Simulation summary

crystal  space group  case  theory  remark  result
Ta(HI)(NH) adsorbed on N-terminated ε-TaN(10-11)  -  -  optB88-vdW//rev-vdW-DF2  the same calculation in rev-vdW-DF2 missed its lab check  formation energy relative to Ta(s), HI(g), NH3(g) and H2(g) -1.64 eV
cubic boron monoarsenide  F-43m, #216  Co-for-B substitution, total spin moment of 2 μB in the 0 charge state and 3 μB in the -1 charge state  HISS  -  ΔQ (0/-1) 0.96 amu^½ Å; peak atomic displacement for the 0/-1 charge-state pair 0.04 Å
gas-phase reaction As(SiH3)Cl2 → AsCl2 + SiH3  -  -  a collision-limit estimate on ωB97M-V//PBE0-D3(BJ)  not checked against measurements  log10(k∞,max/s⁻¹) at 200 °C -8.0; log10(k∞,max/s⁻¹) at 300 °C -3.5; log10(k∞,max/s⁻¹) at 400 °C -0.4
triclinic hafnium zirconate  P-1, #2  Mg-for-Zr substitution, atomically ordered alloy  r2SCAN  -  N_unpaired (q = 0) 0.0; N_unpaired (q = -1) 1; N_unpaired (q = -2) 0.0
polar Pca2₁ phase of Hf0.5Zr0.5O2 with 6.25 cat.% Si  -  Hf15Zr15Si2O64 SQS (one configuration), (111) film, in-plane strain 0% biaxial, single domain, long axis labelled 1, polarization axis labelled 3 with its sense taken from the fluorite parent  r2SCAN  not checked against measurements  d33,f along the film normal -6.59 pm/V
sub-stoichiometric tetragonal Hf0.25Zr0.75O2 (P42/nmc) with 1.56% uncompensated vacancies on O sites  -  σ = 0, single SQS configuration, Zr24Hf8O63  r2SCAN  not checked against measurements  mean optical dielectric constant 5.17
Ru(0001) surface with a monolayer of hydrogen adsorbed at fcc hollow sites  -  surface Ru atom (bonded to 2 H and 9 Ru, and to S of the adsorbate; 0.1 Å above the adsorbate-free surface's top heavy atom; one of 3 alike) beside reacted COS (turned into CHOS (with H from the slab, on Ru)), surface concentration Γ = 0.99 nm⁻²  RPBE ΔSCF on r2SCAN+rVV10 geometries  its lab check passed, but had no case like this; other products may be lower  Ru 3d5/2 core-electron binding energy (CEBE) from EF on a scale anchored to one measured line 279.93 eV; Ru 3d5/2 BE shift from the substrate signal -0.06 eV
otherwise H-covered Si(001)-2×1  -  reaction Cl* + H* → HCl(g) (recombinative desorption; both atoms leave one Si atom) with both atoms from the first of two neighbouring top atoms that aren't dimerised (SiH-Cl and GeH-H), 2.36 nm² cell  r2SCAN+rVV10  -  ZPE correction to the barrier -0.12 eV; change in the reaction energy on including ZPE, with the products fully separated -0.08 eV
CCCCC* dissociation to CCC* + C2* on Al3Ta(110)-Al  -  -  harmonic transition-state theory on RPBE//rev-vdW-DF2  -  lg(k_fwd/s⁻¹) at 200 °C 1.3; lg(k_fwd/s⁻¹) at 300 °C 3.4; lg(k_fwd/s⁻¹) at 400 °C 4.8; base-10 logarithm of the per-site reverse rate constant in s⁻¹ at 300 °C and unit coverages -5.6
HfF4(100)  -  reaction Hf* + F* + HNMe2(g) → Hf(NMe2)* + HF(g) at a top Hf atom (originally bonded to 6 F), 1.52 nm² cell  ωB97M-V//r2SCAN+rVV10  not checked against measurements  ΔE of ligand uptake 0.69 eV
amorphous Si3N4 with 4.3 NH2 and 4.3 NH per nm²  -  reaction Ru(tmm)(CO)3 → Ru(tmm)(CO)2* + CO (Ru(tmm)(CO)3 = tricarbonyl(trimethylenemethane)ruthenium) at a full inhibitor layer of 2,2,6,6-tetramethyl-3,5-heptanedione (enol) (bound by Hthd + NH2* → C11H19O2* + NH3; 1.7 per nm²), 1.16 nm² cell, gas at 10 Pa  transition-state theory on r2SCAN+rVV10  not checked against measurements; from a constrained structure, not a true saddle; its edge-sharing tetrahedra may be unusually reactive; one patch of a glass that a learned potential made; the slab has a lower form; with estimated vibrations  log10(A / s⁻¹) for the reaction from the adsorbed state at 250 °C 13.5; log10 k_fwd (k_fwd in s⁻¹, adsorbed reactant) at 250 °C -35.6
an isolated pair of neutral K and Sn atoms  -  lowest electronic state found, head-on collision, by centre-of-mass energy  scalar-relativistic PBE0  not checked against measurements  closest-approach distance at 1000 eV 0.598 Å; closest-approach distance at 3000 eV 0.4049 Å